Simulation summary

When an O atom (bonded to 2 In and 1 Ga; 3.62 Å from the defect) at an O vacancy (charge 0; the missing O was bonded to 3 In; nearest metals In at 1.9 Å, In at 1.9 Å, In at 2.5 Å, In at 3.0 Å and Ga at 3.4 Å) in In-Ga-Zn oxide (amorphous, 3:2:1 metal atomic ratio) is calculated with LAK on r2SCAN geometries (remark: such values missed their lab check; a learned potential made the glass), the electric quadrupole coupling constant C_Q of the O-17 nucleus is 5.13 MHz.

When an O atom (bonded to 1 Ga and 2 Zn; to 1 In, 1 Ga and 1 Zn without the defect; 3.77 Å from the defect) at an O vacancy (charge +2; the missing O was bonded to 2 Ga and 2 Zn; nearest metals Zn at 2.1 Å, Ga at 2.5 Å, Zn at 2.5 Å, Ga at 3.3 Å and Ga at 3.3 Å) in In-Ga-Zn oxide (amorphous, 1:3:6 metal atomic ratio) is calculated with HSE06 on r2SCAN geometries (remark: such values missed their lab check; a learned potential made the glass; includes a lasting rearrangement of the glass), the electric quadrupole coupling constant C_Q of the O-17 nucleus is 4.77 MHz.

We ran r2SCAN on an O atom (bonded to 2 Ga and 2 Zn; to 2 Ga and 1 Zn without the defect; 2.42 Å from the defect) at an O vacancy with one H 2.8 Å away (charge -1; as H on metal; the missing O was bonded to 3 Ga; the metals nearest to the vacant site are Ga at 1.5 Å, Ga at 1.6 Å, Ga at 2.3 Å, Ga at 2.9 Å and Ga at 3.1 Å) in amorphous Ga-Zn oxide (Ga:Zn = 5:1) (remark: such values missed their lab check; a learned potential made the glass; metals trap two of the electrons) and found that its electric quadrupole coupling constant C_Q of the O-17 nucleus is 3.17 MHz and its asymmetry η_Q of the quadrupole coupling tensor is 0.75.

We ran LAK on r2SCAN geometries on an O atom (bonded to 1 Ga and 2 Zn at 1.88 to 1.92 Å) in amorphous Ga-Zn-O with Ga:Zn = 1:1 (pristine, quenched model 6) (remark: such values missed their lab check; a learned potential made the glass) and found that its electric quadrupole coupling constant C_Q of the O-17 nucleus is 4.15 MHz.

We ran LAK on r2SCAN geometries on an O atom (bonded to 2 In and 2 Zn at 1.97 to 2.22 Å) in amorphous In-Zn-O with In:Zn = 1:2 (pristine, quenched model 4) (remark: such values missed their lab check; a learned potential made the glass) and found that its electric quadrupole coupling constant C_Q of the O-17 nucleus is -1.15 MHz.

We ran HSE06 on r2SCAN geometries on an O atom (bonded to 1 In and 3 Ga; 3.15 Å from the defect) at an O vacancy with one H 3.6 Å away (charge -1; as H on metal; the missing O was bonded to 1 In and 2 Ga; the metals nearest to the vacant site are In at 1.5 Å, Ga at 1.7 Å, In at 2.5 Å, Ga at 3.0 Å and Ga at 3.3 Å) in amorphous In-Ga-O with In:Ga = 1:2 (remark: such values missed their lab check; a learned potential made the glass; metals trap two of the electrons, and in HSE06 such forms are almost never as stable as charge +1) and found that its electric quadrupole coupling constant C_Q of the O-17 nucleus is -1.13 MHz.

When an O atom (bonded to 3 Ga; 3.44 Å from the defect) at an O vacancy (charge 0; the missing O was bonded to 3 Ga; nearest metals Ga at 1.6 Å, Ga at 1.8 Å, Ga at 2.1 Å, Ga at 3.1 Å and Ga at 3.3 Å) in amorphous Ga2O3 is calculated with LAK on r2SCAN geometries (remark: such values missed their lab check; a learned potential made the glass), the electric quadrupole coupling constant C_Q of the O-17 nucleus is 5.75 MHz.

We ran r2SCAN with semicore states on an O atom (bonded to 1 In and 2 Zn at 1.91 to 2.08 Å) in amorphous In-Zn-O with In:Zn = 2:1 (pristine, quenched model 8) (remark: such values missed their lab check; a learned potential made the glass) and found that its electric quadrupole coupling constant C_Q of the O-17 nucleus is 5.30 MHz.

When an O atom (bonded to 4 In; 3.11 Å from the defect) at interstitial H (charge +1; as a hydroxyl; nearest metals In at 2.6 Å, In at 2.6 Å, In at 2.6 Å, In at 2.8 Å and Zn at 2.8 Å) in amorphous In-Zn-O with In:Zn = 5:1 is calculated with HSE06 on r2SCAN geometries (remark: such values missed their lab check; a learned potential made the glass; includes a lasting rearrangement of the glass), the electric quadrupole coupling constant C_Q of the O-17 nucleus is 2.95 MHz.

We ran r2SCAN on an O atom (bonded to 3 Ga; 2.89 Å from the defect) at an O vacancy with one H 3.6 Å away (charge -1; as H on metal; the missing O was bonded to 2 In and 1 Ga; the metals nearest to the vacant site are Zn at 1.5 Å, In at 1.9 Å, Zn at 2.1 Å, Zn at 2.6 Å and Ga at 3.0 Å) in non-crystalline InGaZnO4 formed by cooling at 270 kelvin per picosecond (remark: such values missed their lab check; a learned potential made the glass; metals trap two of the electrons, and in HSE06 such forms are almost never as stable as charge +1; includes a lasting rearrangement of the glass; the sign means little, as η is near 1) and found that its electric quadrupole coupling constant C_Q of the O-17 nucleus is -3.98 MHz and its asymmetry η_Q of the quadrupole coupling tensor is 0.92.

When an O atom (bonded to 3 Ga; 3.78 Å from the defect) at an O vacancy holding one H (charge +1; as H on metal; the missing O was bonded to 1 In and 3 Ga; nearest metals Ga at 1.9 Å, Ga at 2.1 Å, Ga at 2.5 Å, In at 2.5 Å and Ga at 3.2 Å) in In-Ga-Zn oxide (amorphous, 1:4:1 metal atomic ratio) is calculated with HSE06 on r2SCAN geometries (remark: such values missed their lab check; a learned potential made the glass), the electric quadrupole coupling constant C_Q of the O-17 nucleus is 4.73 MHz.

When an O atom (bonded to 1 In, 1 Ga and 1 Zn; 2.95 Å from the defect) at an O vacancy (charge 0; the missing O was bonded to 2 In and 2 Zn; nearest metals In at 1.8 Å, In at 1.9 Å, Zn at 2.0 Å, Zn at 2.6 Å and Ga at 3.7 Å) in amorphous In-Ga-Zn oxide (In:Ga:Zn = 5:1:6) is calculated with LAK on r2SCAN geometries (remark: such values missed their lab check; a learned potential made the glass), the electric quadrupole coupling constant C_Q of the O-17 nucleus is 4.35 MHz.

When an O atom (bonded to 3 Ga; 2.81 Å from the defect) at an O vacancy holding one H (charge +1; as H on metal; the missing O was bonded to 1 In and 2 Ga; nearest metals Ga at 1.8 Å, Ga at 2.2 Å, In at 3.3 Å, In at 3.4 Å and Ga at 3.5 Å) in In-Ga-Zn oxide (amorphous, 1:2:1 metal atomic ratio) is calculated with LAK on r2SCAN geometries (remark: such values missed their lab check; a learned potential made the glass), the electric quadrupole coupling constant C_Q of the O-17 nucleus is 5.18 MHz.

We ran r2SCAN on an O atom (bonded to 3 Ga; 3.71 Å from the defect) at interstitial H (charge +1; as a hydroxyl; nearest metals Ga at 2.3 Å, Ga at 2.5 Å, Ga at 2.5 Å, Ga at 2.7 Å and Zn at 2.8 Å) in amorphous Ga-Zn oxide (Ga:Zn = 2:1) (remark: such values missed their lab check; a learned potential made the glass; includes a lasting rearrangement of the glass) and found that its electric quadrupole coupling constant C_Q of the O-17 nucleus is 5.27 MHz and its asymmetry η_Q of the quadrupole coupling tensor is 0.49.

When an O atom (bonded to 4 Zn; 2.46 Å from the defect) at an O vacancy holding one H (charge -1; as H on metal; the missing O was bonded to 2 In and 2 Zn; nearest metals In at 1.4 Å, In at 2.3 Å, Zn at 2.4 Å, Zn at 3.1 Å and Zn at 3.1 Å) in amorphous In-Ga-Zn oxide (In:Ga:Zn = 2:1:3) is calculated with LAK on r2SCAN geometries (remark: such values missed their lab check; a learned potential made the glass; it may ionize in a larger cell; metals trap two of the electrons, and in HSE06 such forms are almost never as stable as charge +1), the electric quadrupole coupling constant C_Q of the O-17 nucleus is 2.85 MHz.

We ran HSE06 on r2SCAN geometries on an O atom (bonded to 2 Ga and 1 Zn; 3.89 Å from the defect) at interstitial H (charge -1; as a hydroxyl; nearest metals Zn at 2.4 Å, Ga at 2.6 Å, Zn at 2.6 Å, Ga at 2.6 Å and Zn at 3.0 Å) in amorphous Ga-Zn-O with Ga:Zn = 1:2 (remark: such values missed their lab check; a learned potential made the glass; metals trap two of the electrons, and in HSE06 such forms are almost never as stable as charge +1) and found that its electric quadrupole coupling constant C_Q of the O-17 nucleus is 5.09 MHz.